Simulation summary

| crystal | case | method | remark | result |
|---|---|---|---|---|
| amorphous SiO2 with 4.1 OH per nm² | MoO2Br2 adsorbed on a full inhibitor layer of acetic acid (bound by AcOH + OH* → C2H3O2* + H2O; 3.4 per nm²), 1.45 nm² cell | transition-state theory on rev-vdW-DF2//r2SCAN+rVV10 | not checked against measurements; one patch of a glass that a learned potential made; the slab has a lower form; with estimated vibrations | Arrhenius activation energy of molecular desorption (400 °C) 0.65 eV; log10 of the rate constant of molecular desorption in s⁻¹ (250 °C) 11.6; log10 of the rate constant of molecular desorption in s⁻¹ (400 °C) 13.1 |
| a-HfO2 with a surface OH coverage of 6.7 per nm² | (cyclopentadienyl)tris(dimethylamido)hafnium adsorbed on a full inhibitor layer of iodoethane (bound by EtI → C2H5* + I*; 1.7 per nm²), less one molecule per cell,, slab cell with a surface area of 1.19 nm² | transition-state theory on r2SCAN+rVV10 | not checked against measurements; one patch of a glass that a learned potential made; with estimated vibrations | Arrhenius activation energy of molecular desorption (250 °C) 1.24 eV; log10 of the prefactor of molecular desorption in s⁻¹ (250 °C) 19.1; log10 of the rate constant of molecular desorption in s⁻¹ (150 °C) 4.3; log10 of the rate constant of molecular desorption in s⁻¹ (250 °C) 7.1; log10 of the rate constant of molecular desorption in s⁻¹ (350 °C) 9.0 |